Simulation summary

According to DFT-PBEsol, Fe₂Ni₉Si [P4/mmm] has a ΔH_f of -0.21 eV/atom.
According to PET-OMat-S+D3(BJ) (machine-learned potential), In₂Ga₂Te₃Se₃ [Cm] has a ΔH_f of -0.37 eV/atom.
At the MACE-MPA-0 (machine-learned potential) level, Hf₂Ti₂Cr₃N₇ [R3m] shows a ΔH_f of -1.18 eV/atom.
According to rVV10, InAlPAs [Pmm2] (remark: doubtful: it includes the strain energy of another functional's geometry) has a ΔH_f of -0.36 eV/atom.
At the SCAN level, Cs₆TaNbTe₈ [P-43m] shows a ΔH_f of -0.93 eV/atom.
At the DFT-r2SCAN level, Ti₅Ga [Cmmm] shows a ΔH_f of -0.21 eV/atom.
At the DFT-PBEsol level, V₃Co₂ [P4/mmm] shows a ΔH_f of -0.06 eV/atom.
According to DFT-r2SCAN, Mg₃Nb₂O₈ [C2/m] has a ΔH_f of -3.01 eV/atom.
According to optB88-vdW, Hg₈Se₃Te₅ [P3m1] (remark: doubtful: it includes the strain energy of another functional's geometry) has a ΔH_f of -0.06 eV/atom.
According to PBEsol+D3(BJ), Cd₄Sb₂Se [I4/mmm] has a ΔH_f of 0.25 eV/atom.
According to DFT-r2SCAN, Pd₆FeAl₂ [Fmmm] has a ΔH_f of -0.58 eV/atom.
At the MACE-MPA-0 (machine-learned potential) level, MgGa2Te4 [Ama2] shows a ΔH_f of -0.50 eV/atom.